DFT results

When V2Pd3 in Cmcm is calculated with MEAM (force field), the shear modulus (VRH average) is 58.97 GPa, the Young's modulus (Voigt–Reuss–Hill average) is 162.1 GPa, the isotropic Poisson ratio (VRH) is 0.374, the longitudinal sound speed in the polycrystalline material is 5.500 km s⁻¹, the speed of sound (shear waves, polycrystal) is 2.465 km s⁻¹ and the Debye temperature (elastic) is 340.2 K.
We ran MACE-MPA-0 (machine-learned potential) on Cu2HfS2Se in C2/m and found that its shear modulus (VRH average) is 19.95 GPa, its Young's modulus (Voigt–Reuss–Hill average) is 51.95 GPa, its isotropic Poisson ratio (VRH) is 0.302, its longitudinal sound speed in the polycrystalline material is 3.398 km s⁻¹, its speed of sound (shear waves, polycrystal) is 1.811 km s⁻¹ and its Debye temperature (elastic) is 220.4 K.
When Y3Pd3Ag2 in P63/mcm is calculated with PET-OMAD-S (machine-learned potential), the shear modulus (VRH average) is 15.60 GPa, the Young's modulus (Voigt–Reuss–Hill average) is 43.78 GPa, the elastic tensor component C11 is 114.1 GPa, the elastic tensor component C12 is 58.47 GPa, the elastic tensor component C13 is 48.55 GPa and the elastic tensor component C33 is 138.8 GPa.
We ran r2SCAN on Yb2Ni4AsP3 in Amm2 and found that its shear modulus (VRH average) is 70.07 GPa, its Young's modulus (Voigt–Reuss–Hill average) is 178.4 GPa, its energy relative to the composition-weighted average of YbNi₂P₂ and YbNi₂As₂ in their I4/mmm forms is 4.892 meV/atom, its isotropic Poisson ratio (VRH) is 0.273, its longitudinal sound speed in the polycrystalline material is 5.074 km s⁻¹ and its speed of sound (shear waves, polycrystal) is 2.835 km s⁻¹.
When Ca₃LaNi₈ in R3m, no. 160 is calculated with SevenNet-0 (machine-learned potential), the shear modulus (VRH average) is 30.14 GPa, the Young's modulus (Voigt–Reuss–Hill average) is 81.95 GPa, the elastic tensor component C11 is 143.1 GPa, the elastic tensor component C12 is 77.93 GPa, the elastic tensor component C13 is 71.48 GPa and the elastic tensor component C33 is 146.4 GPa.
When Co3Ag3Cu in R3m is calculated with EAM (force field), the shear modulus (VRH average) is 45.62 GPa, the Young's modulus (Voigt–Reuss–Hill average) is 123.8 GPa, the elastic tensor component C11 is 220.3 GPa, the elastic tensor component C12 is 111.3 GPa, the elastic tensor component C13 is 98.73 GPa and the elastic tensor component C33 is 235.4 GPa.
We ran HSE06 on AgAlSiTe₃Se in P1, no. 1 and found that its shear modulus (VRH average) is 17.95 GPa, its Young's modulus (Voigt–Reuss–Hill average) is 44.68 GPa, its energy relative to the composition-weighted average of AgAlSiTe₄ and AgAlSiSe₄ in their I-4 forms is 9.186 meV/atom, its isotropic Poisson ratio (VRH) is 0.244, its longitudinal sound speed in the polycrystalline material is 3.253 km s⁻¹ and its speed of sound (shear waves, polycrystal) is 1.892 km s⁻¹.
When Ca₂CuSb in I4/mmm, no. 139 is calculated with PBEsol, the shear modulus (VRH average) is 28.22 GPa, the Young's modulus (Voigt–Reuss–Hill average) is 70.22 GPa, the elastic tensor component C11 is 82.59 GPa, the elastic tensor component C12 is 29.43 GPa, the elastic tensor component C13 is 24.52 GPa and the elastic tensor component C33 is 89.09 GPa.
When Hf₂SnGeO₈ in I-4m2, no. 119 is calculated with MACE-MPA-0+D3(BJ) (machine-learned potential), the shear modulus (VRH average) is 57.46 GPa, the Young's modulus (Voigt–Reuss–Hill average) is 157.3 GPa, the highest phonon frequency at q = 0 for the cell used in the calculation is 863.5 cm⁻¹, the energy relative to the composition-weighted average of HfGeO₄ and HfSnO₄ in their I41/amd forms is 9.678 meV/atom, the isotropic Poisson ratio (VRH) is 0.369 and the longitudinal sound speed in the polycrystalline material is 6.082 km s⁻¹.
Experiment gives CoPt (phase not stated) a Young's modulus of 196.13 GPa (tempered after quenching, partly ordered). When CoPt in P-3m1, no. 164 is calculated with MACE-MPA-0 (machine-learned potential), the shear modulus (VRH average) is 55.49 GPa, the Young's modulus (Voigt–Reuss–Hill average) is 153.6 GPa, the elastic tensor component C11 is 387.3 GPa, the elastic tensor component C12 is 173.5 GPa, the elastic tensor component C13 is 144.8 GPa and the elastic tensor component C33 is 310.9 GPa.
When Ta₆CuPd₃ in Amm2, no. 38 is calculated with PET-MAD-S 1.6 (machine-learned potential), the shear modulus (VRH average) is 49.53 GPa, the Young's modulus (Voigt–Reuss–Hill average) is 135.8 GPa, the highest phonon frequency at q = 0 for the cell used in the calculation is 192.2 cm⁻¹, the energy relative to the composition-weighted average of Ta₃Pd₂ and Ta₃Cu₂ in their I4/mmm forms is -12.34 meV/atom, the isotropic Poisson ratio (VRH) is 0.371 and the longitudinal sound speed in the polycrystalline material is 4.039 km s⁻¹.
When LaY₅C₃Se₃ in Cm, no. 8 is calculated with PET-OMat-S (machine-learned potential), the shear modulus (VRH average) is 60.00 GPa, the Young's modulus (Voigt–Reuss–Hill average) is 147.5 GPa, the highest phonon frequency at q = 0 for the cell used in the calculation is 425.9 cm⁻¹, the energy relative to the composition-weighted average of Y₂CSe and La₂CSe in their R-3m forms is 15.25 meV/atom, the isotropic Poisson ratio (VRH) is 0.229 and the longitudinal sound speed in the polycrystalline material is 5.497 km s⁻¹.
When In₅As₂Sb₃ in Imm2, no. 44 is calculated with PBEsol, the shear modulus (VRH average) is 22.54 GPa, the Young's modulus (Voigt–Reuss–Hill average) is 58.31 GPa, the isotropic Poisson ratio (VRH) is 0.293, the estimated Vickers hardness (empirical correlation) is 3.404 GPa, the longitudinal sound speed in the polycrystalline material is 3.688 km s⁻¹ and the speed of sound (shear waves, polycrystal) is 1.995 km s⁻¹.
We ran MACE-MPA-0 (machine-learned potential) on LaPdAg2In4 in R-3m and found that its shear modulus (VRH average) is 15.98 GPa, its Young's modulus (Voigt–Reuss–Hill average) is 44.11 GPa, its elastic tensor component C11 is 98.01 GPa, its elastic tensor component C12 is 53.17 GPa, its elastic tensor component C13 is 43.07 GPa and its elastic tensor component C33 is 81.08 GPa.
When Mn₃Co₅Ni₂ in P4/mmm, no. 123 is calculated with PBEsol (remark: not the ground state), the shear modulus (VRH average) is 127.9 GPa, the Young's modulus (Voigt–Reuss–Hill average) is 324.5 GPa, the elastic tensor component C11 is 424.4 GPa, the elastic tensor component C12 is 62.05 GPa, the elastic tensor component C13 is 194.5 GPa and the elastic tensor component C33 is 363.3 GPa.
When NiCu₂Zn₃ in P4/mmm, no. 123 is calculated with PET-OMat-S (machine-learned potential), the shear modulus (VRH average) is 43.64 GPa, the Young's modulus (Voigt–Reuss–Hill average) is 116.9 GPa, the elastic tensor component C11 is 175.3 GPa, the elastic tensor component C12 is 77.80 GPa, the elastic tensor component C13 is 111.9 GPa and the elastic tensor component C33 is 136.8 GPa.